Calculated properties

Calculations on a shorted capacitor of tetragonal (P4mm) BaTiO3 (001) between Pt(001) electrodes (9 cation planes thick, ending in BaO, fcc Pt strained to fit the film, abrupt single-domain model, at the interface that the polarization points toward) with r2SCAN+rVV10 (remark: not checked against measurements) yield a number of contacts per unit area between film Ba and electrode Pt atoms of 31.8 per nm², a length of the shortest contact between barium in the film and platinum in the electrode of 3.13 Å and an average Ba(film)–Pt(electrode) bond length of 3.96 Å.